Calculated properties

gaseous Cu(NH3), name: amminecopper by binary-encounter-Bethe (BEB) theory on G0W0 levels//ωB97X-D3(BJ) (remark: not checked against measurements) -> Maxwellian-averaged ionization rate coefficient at an electron temperature of 2 eV 2.1e-15 m³/s, Maxwellian-averaged ionization rate coefficient at an electron temperature of 3 eV 7.7e-15 m³/s, Maxwellian-averaged ionization rate coefficient at an electron temperature of 5 eV 2.6e-14 m³/s, Maxwellian-averaged ionization rate coefficient at an electron temperature of 10 eV 8.5e-14 m³/s
gaseous Mg(NH2)(NEtMe), name: amido(ethylmethylamido)magnesium by binary-encounter-Bethe (BEB) theory on G0W0 levels//ωB97X-D3(BJ) (remark: not checked against measurements) -> Maxwellian-averaged ionization rate coefficient at an electron temperature of 2 eV 9.1e-16 m³/s, Maxwellian-averaged ionization rate coefficient at an electron temperature of 3 eV 5.5e-15 m³/s, Maxwellian-averaged ionization rate coefficient at an electron temperature of 5 eV 3e-14 m³/s, Maxwellian-averaged ionization rate coefficient at an electron temperature of 10 eV 1.4e-13 m³/s
gaseous SbCl3(OMe2), name: trichloro(dimethyl ether)antimony by binary-encounter-Bethe (BEB) theory on G0W0 levels//ωB97X-D3(BJ) (remark: not checked against measurements) -> Maxwellian-averaged ionization rate coefficient at an electron temperature of 2 eV 4.9e-16 m³/s, Maxwellian-averaged ionization rate coefficient at an electron temperature of 3 eV 4.4e-15 m³/s, Maxwellian-averaged ionization rate coefficient at an electron temperature of 5 eV 3.1e-14 m³/s, Maxwellian-averaged ionization rate coefficient at an electron temperature of 10 eV 1.6e-13 m³/s
gaseous AsHF, name: fluorohydridoarsenic by binary-encounter-Bethe (BEB) theory on G0W0 levels//ωB97X-D3(BJ) (remark: not checked against measurements) -> Maxwellian-averaged ionization rate coefficient at an electron temperature of 2 eV 1.5e-16 m³/s, Maxwellian-averaged ionization rate coefficient at an electron temperature of 3 eV 1.2e-15 m³/s, Maxwellian-averaged ionization rate coefficient at an electron temperature of 5 eV 7.2e-15 m³/s, Maxwellian-averaged ionization rate coefficient at an electron temperature of 10 eV 3.6e-14 m³/s
gaseous SnCl3(hfac), name: trichloro(hexafluoroacetylacetonato)tin by binary-encounter-Bethe (BEB) theory on Hartree-Fock orbitals with an ωB97M-V threshold (remark: not checked against measurements) -> Maxwellian-averaged ionization rate coefficient at an electron temperature of 2 eV 2.1e-16 m³/s, Maxwellian-averaged ionization rate coefficient at an electron temperature of 3 eV 2.4e-15 m³/s, Maxwellian-averaged ionization rate coefficient at an electron temperature of 5 eV 2e-14 m³/s, Maxwellian-averaged ionization rate coefficient at an electron temperature of 10 eV 1.3e-13 m³/s
gaseous ZrCl3, name: zirconium trichloride by binary-encounter-Bethe (BEB) theory on G0W0 levels//ωB97X-D3(BJ) (remark: not checked against measurements) -> Maxwellian-averaged ionization rate coefficient at an electron temperature of 2 eV 4.1e-16 m³/s, Maxwellian-averaged ionization rate coefficient at an electron temperature of 3 eV 3.3e-15 m³/s, Maxwellian-averaged ionization rate coefficient at an electron temperature of 5 eV 2.2e-14 m³/s, Maxwellian-averaged ionization rate coefficient at an electron temperature of 10 eV 1.1e-13 m³/s
gaseous CBr3, name: tribromomethyl radical by binary-encounter-Bethe (BEB) theory on G0W0 levels//ωB97X-D3(BJ) (remark: not checked against measurements) -> Maxwellian-averaged ionization rate coefficient at an electron temperature of 2 eV 5.2e-16 m³/s, Maxwellian-averaged ionization rate coefficient at an electron temperature of 3 eV 4e-15 m³/s, Maxwellian-averaged ionization rate coefficient at an electron temperature of 5 eV 2.4e-14 m³/s, Maxwellian-averaged ionization rate coefficient at an electron temperature of 10 eV 1.2e-13 m³/s
gaseous AsH2(NiPr2), name: (diisopropylamino)arsine by binary-encounter-Bethe (BEB) theory on Hartree-Fock orbitals with an ωB97M-V threshold (remark: not checked against measurements) -> Maxwellian-averaged ionization rate coefficient at an electron temperature of 2 eV 7.1e-16 m³/s, Maxwellian-averaged ionization rate coefficient at an electron temperature of 3 eV 4.9e-15 m³/s, Maxwellian-averaged ionization rate coefficient at an electron temperature of 5 eV 3e-14 m³/s, Maxwellian-averaged ionization rate coefficient at an electron temperature of 10 eV 1.6e-13 m³/s